Computed values

tetragonal ordered Cd0.5Hg0.5Se [P-4m2]
functional: PBE+D3
energy per atom referenced to the P3m1 structure: -3.09 meV/atom

monoclinic ordered NbAs0.75P0.25 [C2]
functional: PET-MAD-S 1.6+D3(BJ) (machine-learned potential)
Hill shear modulus: 95.00 GPa
Hill Young's modulus EH: 239.0 GPa
polycrystalline Poisson's ratio ν (Hill average): 0.258
longitudinal wave velocity of the polycrystalline aggregate: 6.140 km s⁻¹
transverse acoustic velocity vT in polycrystalline form: 3.507 km s⁻¹
Debye temperature from elastic wave velocities: 452.5 K